Computed values

| crystal | space group | system | functional | calculated band gap [eV] |
|---|---|---|---|---|
| LiZrPtGa | F-43m | (110) surface, 8.9 Å film | r2SCAN+rVV10 | 0.0 |
| Co2Ni2PdPt5Cu6 | P1 | - | r²SCAN | 0.0 |